Pt3PdCoNiGe6 (space group Pm) was studied in LDA (remark: doubtful: it includes the strain energy of another functional's geometry), where its E_form equals -0.3 eV/atom.
A 2D slab of CrSCl (180°-twisted bilayer, Cl-on-Cr stacking) was studied in r²SCAN+rVV10 (remark: doubtful), where its EA equals 5.7 eV.
HfZrSSe3 (space group Pm) was studied in LDA, where its E_form equals -1.4 eV/atom.
Cu2PdAuSn2 (space group I4mm) (1 + 1 superlattice) was studied in PBEsol, where its bulk modulus B0 equals 123 GPa.
Within PET-MAD-S 1.6 (machine-learned potential), BaAlSnH (space group P3m1) is found to have an E_form of -0.6 eV/atom.
Ti3Sn (space group Pm-3n) was studied in HSE06, where its E_form equals -0.3 eV/atom.
Cr3Ge (space group Pm-3n) was studied in WC, where its DOS within ~0.4 eV of EF equals 0.771 states/eV per atom.
ordered Si0.5Ge0.5O2 (space group I-4) (superlattice with 3/3 periodicity) was studied in GW (G0W0@r²SCAN), where its calculated energy band gap equals 8.0 eV.
La2Pd2Ga4SiGe (space group Pmm2) (superlattice with 1/1 periodicity) was studied in PBEsol, where its DOS within ~0.4 eV of EF equals 0.274 states/eV per atom.
Within PBEsol+DMFT, TiB (space group Pnma) is found to have a calculated energy band gap of 0.0 eV. In experiments on it, the band gap is 0 eV (a metal, no gap).
Within PET-OMAD-S (machine-learned potential), NbVMo2B4 (space group Amm2) is found to have an E_form of -0.7 eV/atom.
Within PBEsol, Pt4CoNi (space group P4/nmm) (2 + 2 superlattice) is found to have an E_form of -0.1 eV/atom.